Simulation summary

According to HSE06 on r²SCAN geometries, an In atom (with a share of the trapped electrons; neighbours O at 2.12, 2.15, 2.18 and 2.22 Å; nearest metal In at 2.78 Å; 1.96 Å from the defect) at an O vacancy (charge 0; the missing O was bonded to 3 In; nearest metals In at 1.9 Å, In at 2.0 Å, In at 2.5 Å, Zn at 3.0 Å and Zn at 3.1 Å) in a-In-Zn-O (cation ratio In:Zn = 2:1) (remark: such values missed their lab check, which had only other elements; a learned potential made the glass) has a ¹¹⁵In nuclear quadrupole coupling constant (C_Q) of -160 MHz and a quadrupolar asymmetry parameter ηQ of 0.44. According to HSE06 on r²SCAN geometries, an In atom (bonded to 5 O and 1 H; to 6 O without the defect; 2.13 Å from the defect) at an O vacancy with one H 3.4 Å away (charge -1; as H on metal; the missing O was bonded to 3 In and 1 Zn; the metals nearest to the vacant site are In at 1.7 Å, In at 2.0 Å, In at 2.4 Å, In at 2.5 Å and Zn at 3.7 Å) in a-In-Zn-O (cation ratio In:Zn = 5:1) (remark: such values missed their lab check, which had only other elements; a learned potential made the glass; the structure isn't a minimum in HSE06; it may ionize in a larger cell; metals trap two of the electrons, and in HSE06 such forms are almost never as stable as charge +1) has a ¹¹⁵In nuclear quadrupole coupling constant (C_Q) of 265 MHz.